{"formula": "FeCa2H6", "sg": "Fm-3m", "xc": "DFT (PBE)", "density [g/cm³]": 2.718, "mean distance to the nearest neighbour [Å]": 1.803, "lattice constant a [Å]": 7.028, "mean distance from the Ca site to its 12 nearest neighbours [Å]": 2.489}
{"formula": "In6Ag4K", "sg": "P-6m2", "xc": "r2SCAN meta-GGA", "density [g/cm³]": 7.319, "mean distance to the nearest neighbour [Å]": 2.947, "lattice constant a [Å]": 8.177, "lattice constant c [Å]": 4.543, "mean distance from the Ag site to its first shell of neighbours [Å]": 2.937}
{"formula": "SnZrHfTe6", "sg": "P3m1", "xc": "r2SCAN+D3(BJ)", "density [g/cm³]": 6.748, "mean distance to the nearest neighbour [Å]": 2.908, "lattice constant a [Å]": 4.021, "lattice constant c [Å]": 20.28, "mean distance from the Te site to its 3 nearest neighbours [Å]": 2.908}
{"formula": "InGaAsSb", "sg": "Pm", "xc": "r2SCAN meta-GGA", "density [g/cm³]": 5.505, "mean distance to the nearest neighbour [Å]": 2.580}